DFT results

orthorhombic CaTiO3, Mg dopant on a Ca site (MgCa), 1 of 8 replaced; PBEsol; energy of substitution 1.78 eV
Ga3AlNP3 (space group Pmm2, no. 25), Ge dopant on an Al site (GeAl), 1 of 4 replaced; PBEsol; energy of substitution 1.53 eV
Lu2Ge2O7 (space group C2/m, no. 12), neutral Ge-site vacancy (VGe), 33-atom supercell, elemental reference states; r²SCAN; formation enthalpy 12.08 eV
TiNbCN (space group P-6m2, no. 187), neutral Nb-site vacancy (VNb) (next to 4 C and 1 N), 36-atom supercell, elemental reference states; vdW-DF3-opt1 (remark: doubtful: it includes the strain energy of another functional's geometry); formation enthalpy 4.50 eV
(001)-oriented NbPtSi surface (space group Pnma, no. 62), d_slab = 14.7 Å; r²SCAN; N(E) within ~0.2 eV of EF 0.627 states/eV per atom
CoIrIn4 (space group I422, no. 97); PBEsol; N(E) within ~0.4 eV of EF 0.752 states/eV per atom; mixing enthalpy with respect to I4/mcm IrIn2 and I4/mcm CoIn2 10.56 meV/atom
Ta6VC7 (space group R-3m), Nb substituting for Ta (site 3 of 3), 4.17% Nb; BEEF-vdW (remark: doubtful: the cells may differ in a second way, such as a distortion that only some of them made, so their differences needn't come from the stated change); N(E) within ~0.4 eV of EF 0.362 states/eV per atom
Ni5Cu6 (space group C2/m, no. 12); SevenNet-0 (machine-learned potential); GH 52.45 GPa; polycrystalline Young's modulus (Hill) 142.8 GPa; ν (Hill average) 0.361; longitudinal wave speed cL in a polycrystal 5.184 km s⁻¹; transverse elastic wave velocity in the polycrystal 2.414 km s⁻¹; ΘD (elastic) 360.5 K